| Crystal | Space group | Case | Theory | Remark | Result |
|---|---|---|---|---|---|
| 1T-hafnium disulfide | P-3m1, No. 164 | vanadium-on-Hf substitution | r2SCAN+rVV10 | this charge state isn't settled | minimum V–S interatomic distance in charge state -2 2.50 angstrom; V off-site displacement, q = -2 0.00 angstrom |
| sinoite (disilicon dinitride oxide) | - | Mn-on-Si substitution, net magnetization 4 μB (q = -1), 5 μB (q = -2) | r2SCAN | this method missed its lab check | (−2/−1) double acceptor level above the valence band 3.45 eV; (−2/−1) double acceptor level below the conduction band 2.18 eV |
| the gas-phase protolysis TaBr5 + CH3SH → Ta(CH3S)Br4 + HBr | - | - | ωB97M-V//ωB97X-D3(BJ) | - | Eckart tunnelling factor κ at 100 °C for the highest TS 1; Eckart tunnelling factor κ at 200 °C for the highest TS 1; Eckart tunnelling factor κ at 300 °C for the highest TS 1; Eckart tunnelling factor κ at 400 °C for the highest TS 1 |
| cubic Y2O3 | Ia-3 | Hf on Y's site next to interstitial H, charge -1, spin 1/2, on the Y site with 6 O at a mean 2.28 Å, about C1 symmetry, nucleus: Y with 6 O at 2.27 to 2.36 Å, 3.81 Å from the atom with the most spin | HSE06 | hardly checked against measurements for such a metal; the orbital term is left out, and may be large; the isotropic part lacks core polarization | ⁸⁹Y isotropic hyperfine coupling constant -30.9 MHz; ⁸⁹Y dipolar hyperfine coupling constant T (A∥ = A_iso + 2T) -1.49 MHz |
| amorphous InGaZnO_x (In/Ga/Zn molar ratio 2/1/3) | - | O atom (of a hydroxyl; neighbours Zn at 2.01 Å (which has 5 O), Zn at 2.01 Å (4 O), Zn at 2.02 Å (4 O); H at 0.971 Å; 0.97 Å from the defect) at interstitial H (charge +1; as a hydroxyl; nearest metals Zn at 2.2 Å, Zn at 2.4 Å, Zn at 2.4 Å, Zn at 2.5 Å and Zn at 3.2 Å), spectral broadening 1 eV, measured ZnO peak used as the energy calibration standard | r2SCAN with half a core hole | not checked against measurements; a learned potential made the glass; includes a lasting rearrangement of the glass | maximum cross-section σ_max of the 1st of 2 O K-edge absorption peaks 0.74 Mb; O K-edge XAS peak cross-section (peak 2 of 2) 1.32 Mb |
| interstitial Ni in amorphous La2O3 | - | in the +3 charge state, mean over the most stable site of each cell | r2SCAN | this method missed its lab check; a learned potential made the glass | separation of the nickel atom from its closest neighbor 1.79 angstrom |
| bare α-Al2O3(0001) | - | F atom (bonded to Ta, and to Al of the surface; one of 3 alike) of intact adsorbed TaF5, coverage 0.73 per nm² | r2SCAN ΔSCF on r2SCAN+rVV10 geometries | not checked against measurements | F 1s core-level shift vs. the mean of the 5 F atoms bonded to Ta in gas-phase TaF5 -1.72 eV; initial-state F 1s core-level shift vs. F bonded to Ta in gas-phase TaF5, averaged over 5 such atoms -0.86 eV; fluorine 1s shift, final-state (screening) part, relative to F bonded to Ta in gaseous TaF5, averaged over 5 such atoms -0.86 eV |
| ordered Hf0.5Zr0.5O2 | Pc, No. 7 | complex formed by a missing O atom and an Y-on-Zr substitution, O site, CN = 1 Hf + 2 Zr, ⟨d⟩ = 2.11 Å, M = 1 μB (q = 0) and 0 μB (q = -1), metastable geometry for q = -1 | HSE06 | the pair isn't bound at some charges; such values missed their lab check | energy released on relaxing charge state 0 from the equilibrium geometry of charge state -1 to its own 0.92 eV; mean number of phonons emitted (Huang–Rhys factor) on relaxing in charge state 0 from the charge -1 geometry 24; effective vibrational quantum ħΩ at charge 0 along the generalized coordinate Q between charge states 0 and -1 31 meV; energy released on relaxing charge state -1 from the equilibrium geometry of charge state 0 to its own 0.86 eV; mean number of phonons emitted (Huang–Rhys factor) on relaxing in charge state -1 from the charge 0 geometry 22; effective vibrational quantum ħΩ at charge -1 along the generalized coordinate Q between charge states 0 and -1 30 meV |
| ruthenium monosilicide | Pm-3m, No. 221 | Pt interstitial migration | r2SCAN | - | q_Bader(Pt) at the transition state -1.64 e; m_Pt at the TS 0 μ_B; relaxation volume at the saddle point 31.2 Å^3; minimum Pt-Si distance at the transition state 2.12 angstrom; minimum Pt-Ru distance at the transition state 2.37 angstrom |
| amorphous InGaZnO4 surface with OH at an areal density of 6.9 nm⁻² | - | N atom (in C4H12HfN2; bonded to 2 C and Hf, and to Ga of the surface) of the adsorbed product of the step O-H* + O-Hf(NMe2)3* → (O)2Hf(NMe2)2* + HNMe2 (earlier: Hf(NMe2)4 binds at O-H and loses NMe2 as HNMe2), surface concentration Γ = 0.86 nm⁻² | r2SCAN on r2SCAN+rVV10 geometries | one small patch, and a learned potential made the glass; the surface is metastable, as it has a lower form; the product may have lower forms | N Bader charge (ground state) -1.22 e; Q_Bader of N (final state, incl. core-hole charge) -1.18 e; number of electrons gained by the adsorbate on core-hole formation from Bader analysis, which overestimates the charge transfer 0.34 |
| Ta4N5 | I4/m, No. 87 | Ru-on-N substitution, lowest-energy inequivalent site | RPBE on r2SCAN geometries | not checked against measurements | defect formation energy of dissolved Ru, chemical potentials set by bulk Ru and N2 3.50 eV |
| the reaction NH* → H* + N* on Ir(211) precovered with 9.1 NH per nm² | - | 1.09 nm² cell | harmonic transition-state theory on RPBE//rev-vdW-DF2 | the layer rearranges into a higher form than its reference, and a lower one may exist; the barrier may be too high, as the path starts above the reactants' lowest state | log10 kb (s⁻¹ per site, unit coverages) at 300 °C 6.0 |
| β-silicon nitride | - | complex formed by a C-on-Si substitution and a B-on-Si substitution, total magnetization (μB): 2 for q = +1, 1 for q = 0, metastable minimum for q = 0 | HISS + one-dimensional multiphonon theory with HSE06 coupling | from an extrapolated curve; such values missed their lab check badly, and real capture can be far faster | σp(T = 300 K) for direct multiphonon capture of a hole at a defect of charge 0 1.1e-14 cm² |
| cassiterite (tin dioxide) | - | Zn-on-Sn substitution, charge +1, spin 3/2, about Cs symmetry, nucleus: O with 2 Sn at 2.15 to 2.16 Å and 1 Zn at 2.36 Å, with the most spin, mean of 2 alike | r2SCAN on HSE06 geometries | a lower, rearranged state exists | ¹⁷O quadrupolar coupling constant CQ -12.6 MHz; Voronoi spin population of the atom 0.852 electrons |
| the gas-phase dissociative electron attachment e⁻ + La(NEtMe)2(OH) → La(NEtMe)2 + OH⁻ | - | - | PBE0-D3(BJ)//ωB97X-D3(BJ) | not checked against measurements | thermodynamic threshold energy at 0 K 3.48 eV |
| H-terminated Si(110) (initially one H per surface Si) with 0.8 H atoms per nm² replaced by F | - | recoil ejection of SiF from the surface, SiF recoiling as a unit along the outward normal, bound to the surface by 3 Si–Si bonds, its Si initially 1.31 Å below the uppermost atom, 1.25 nm² supercell at 0 K | r2SCAN | - | average Si-Si bond length to the surface before the kick 2.34 angstrom; Si-F bond distance internal to the group, pre-kick 1.63 angstrom; Q_Bader(group) before recoil 0.01 e |